{"compound": "trigonal Ga2TaZr3", "space_group": "#164", "system": "in the unit cell of Zr3TaSn2", "method": "DFT (PBEsol)", "density of states within about 0.2 eV of the Fermi level [states/eV per atom]": 0.907}